NaBa3RuO6 (R-3c) by DFT-r2SCAN -> nearest neighbours (Ru–O) 1.99 Å, nearest neighbours (Na–O) 2.41 Å, nearest neighbours (Ba–O) 2.71 Å
In5As3Se3 (Pmm2) by r2SCAN+rVV10 and r2SCAN -> elastic constant (C44) 19.7 GPa, elastic constant (C55) 27.0 GPa, elastic constant (C66) 6.3 GPa
SrGaAs (Pnma) by r2SCAN+rVV10 -> nearest neighbours (Ga–As) 2.55 Å, nearest neighbours (Sr–As) 3.06 Å
PaOI2 (R3m), at 600 K by r2SCAN+rVV10 -> median speed (heat carriers along the worst direction) 1.4 km/s, median lifetime (heat carriers along the worst direction) 29 ps
Ag2MgSnS4 (I-4) by DFT-r2SCAN -> mean phonon frequency (Ag) 65 cm-1, mean phonon frequency (Mg) 253 cm-1, mean phonon frequency (Sn) 143 cm-1, mean phonon frequency (S) 242 cm-1
BiSnSbO6 (P-31c) by DFT-r2SCAN -> vibrational free energy (50 K) 65 meV/atom, vibrational free energy (100 K) 63 meV/atom, vibrational free energy (200 K) 52 meV/atom, vibrational free energy (298 K) 35 meV/atom, vibrational free energy (600 K) -56 meV/atom, vibrational free energy (1000 K) -231 meV/atom
MgGeB2O6 (C2/c), temp. 600 K by DFT-r2SCAN -> cubic forces at classical thermal displacements percent of harmonic 16, four phonon percent of heat carrying phonons scattering 6, tunnelling percent of conductivity 15
laurionite-type Ba(OH)Cl, negative charge carriers (e⁻) by r2SCAN + spin-orbit coupling -> highest power factor over relaxation time (300 K) 5.0 ×10¹⁰ W/(m K² s), highest power factor over relaxation time (600 K) 16 ×10¹⁰ W/(m K² s), highest power factor over relaxation time (900 K) 31 ×10¹⁰ W/(m K² s)